Nb4CrC4 (space group I4/m), (100) surface by DFT (r2SCAN) → WF 3.81 eV
Sr2MgP2 (space group Cmc21), (011) surface by r2SCAN+rVV10 (remark: may be polar) → E_surf 0.92 J/m²
IrWO6 (space group R-3) by r2SCAN+U → maximum atomic magnetic moment μ_max 0.63 μ_B, magnetisation μ0M 0.00 T, magnitude of the spin polarization at the Fermi level 0.00 %, magnetic energy difference ΔE = E_other − EFM (lowest-energy other order) -82 meV per magnetic atom
Y2MoN4 (space group P212121) by DFT (r2SCAN) → net magnetization 0.00 μB per atom
W3Ge2 (space group P21/m), no spin by DFT (r2SCAN) → V/N 18.5 Å3/atom
Cr2NbO6 (space group Fdd2) by r2SCAN+U → E_f -2.51 eV/atom
Cr2Ga3Si (space group C2/m) by DFT (r2SCAN) → V/N 15.4 Å3/atom
Sr3Sm4O9 (space group R3) by r2SCANh → V/N 17.1 Å3/atom
Y2Cu2O5 (space group Pnma) by r2SCAN+U → crystallographic density Dx 5.16 g/cm3, energy above the lowest-energy combination of other phases 49 meV/atom
BaY2TiO6 (space group Cmc21) by DFT (r2SCAN) → crystallographic density Dx 4.88 g/cm3, energy above the lowest-energy combination of other phases 112 meV/atom, atomization energy per atom 6.73 eV/atom
MnCoB2 (space group Pmc21), (102) surface by DFT (r2SCAN) → E_surf 1.97 J/m²
Li4SeO5 (space group I4/m) by AFQMC on cohesion (with the RPA's size correction) → E_coh (AFQMC) 3.98 eV/atom, proportion of the cohesion energy arising from correlation effects 47 %
ScW (space group P4/mmm) by DFT (r2SCAN) → crystallographic density Dx 10.03 g/cm3, energy above the lowest-energy combination of other phases 684 meV/atom, atomization energy per atom 5.31 eV/atom, DOS at EF 1.28 per eV per atom
ZnBe2N2 (space group R3m) by DFT (r2SCAN) → net magnetization 0.00 μB per atom
Fe2HfO5 (space group Cmcm) by DFT (r2SCAN) → maximum atomic magnetic moment μ_max 3.78 μ_B, magnetisation μ0M 0.00 T, magnetic energy difference ΔE = E_other − EFM (lowest-energy other order) -148 meV per magnetic atom
WMo2N6 (space group P-62m) by DFT (r2SCAN) → net magnetization 0.00 μB per atom